Calculated properties

hydroxylated h-La2O3(0001) with 10.0 OH nm⁻², surface O atom (bonded to H and 2 La; accepting an H bond from N; 0.1 Å above the adsorbate-free surface's top heavy atom) beside intact adsorbed aniline, surface concentration Γ = 0.83 nm⁻²
functional: r2SCAN on r2SCAN+rVV10 geometries
remark: one of several forms of this termination; the surface is metastable, as it has a lower form; a bond of the surface opens; a little less sure, as it converged slowly
Bader charge of O with the core hole (hole charge included): -0.82 e

hydroxylated m-HfO2(-111) slab with 2.3 singly coordinated and 2.3 bridge-bonded OH groups per nm² of surface, surface O atom (bonded to 3 Hf, and to V of the adsorbate; 1.4 Å below the adsorbate-free surface's top heavy atom) beside the adsorbed product of the step O-H* + VO(OiPr)3 → O-VO(OiPr)2* + iPrOH, surface concentration Γ = 0.76 nm⁻²
functional: r2SCAN on r2SCAN+rVV10 geometries
remark: the product may have lower forms
ground-state partial charge on O from Bader analysis: -1.33 e
Bader charge of O with the core hole (hole charge included): -0.82 e

α-cristobalite SiO2 (101) with silanol number α_OH = 4.9 nm⁻² (single silanols), surface O atom (bonded to H and Si, and to Al of the adsorbate; level with the adsorbate-free surface's top heavy atom) beside the adsorbed product of the step O-AlMe(OiPr)* → O-AlHMe* + Me2C=O (earlier: AlMe2(OiPr) monomer binds at O-H and loses Me as CH4), surface concentration Γ = 0.61 nm⁻²
functional: r2SCAN on r2SCAN+rVV10 geometries
remark: the product may have lower forms
ground-state partial charge on O from Bader analysis: -1.57 e
Bader charge of O with the core hole (hole charge included): -0.97 e